Q: What does r2SCAN give for Mg₂ZnHgSSe₃ [#6] (remark: doubtful: it includes the strain energy of another functional's geometry)?
A: The Mg₃HgSSe₃–Zn₃HgSSe₃ mixing energy (Pm endmembers as reference) is -8.776 meV per atom.